Calculated properties

r2SCAN gives an O atom (bonded to 3 Ga; 2.43 Å from the defect) at interstitial H (charge +1; as a hydroxyl; nearest metals Ga at 2.4 Å, Ga at 2.5 Å, Ga at 2.5 Å, Ga at 2.6 Å and Ga at 3.0 Å) in amorphous Ga$_2$O$_3$ (a-Ga$_2$O$_3$) (remark: such values missed their lab check; a learned potential made the glass) a quadrupole coupling C_Q of ¹⁷O of 4.32 MHz and a field-gradient asymmetry η of 0.85.
LAK on r2SCAN geometries gives an O atom (bonded to 2 In and 2 Zn; 2.15 Å from the defect) at an O vacancy (charge +2; the missing O was bonded to 1 In and 3 Zn; nearest metals Zn at 2.0 Å, Zn at 2.1 Å, Zn at 2.5 Å, In at 2.8 Å and In at 2.9 Å) in amorphous indium-zinc oxide (1:2 In:Zn) (remark: such values missed their lab check; a learned potential made the glass; includes a lasting rearrangement of the glass) a quadrupole coupling C_Q of ¹⁷O of 2.84 MHz.
r2SCAN predicts that an O atom (bonded to 2 In and 2 Zn; 3.27 Å from the defect) at an O vacancy holding one H (charge +1; as H on metal; the missing O was bonded to 1 In and 3 Zn; nearest metals Zn at 2.0 Å, Zn at 2.2 Å, In at 2.6 Å, Zn at 2.7 Å and Zn at 3.2 Å) in amorphous In-Zn oxide (In:Zn = 1:5) (remark: such values missed their lab check; a learned potential made the glass) has a quadrupole coupling C_Q of ¹⁷O of -2.40 MHz and a field-gradient asymmetry η of 0.84.
r2SCAN predicts that an O atom (bonded to 3 In and 1 Zn; 2.70 Å from the defect) at an O vacancy holding one H (charge -1; as H on metal; the missing O was bonded to 3 In and 1 Zn; nearest metals In at 1.6 Å, In at 2.0 Å, Zn at 2.1 Å, In at 2.7 Å and In at 3.4 Å) in amorphous In-Ga-Zn-O (In:Ga:Zn = 5:1:3) (remark: such values missed their lab check; a learned potential made the glass; it may ionize in a larger cell; metals trap two of the electrons, and in HSE06 such forms are almost never as stable as charge +1; the sign means little, as η is near 1) has a quadrupole coupling C_Q of ¹⁷O of 2.59 MHz and a field-gradient asymmetry η of 0.96.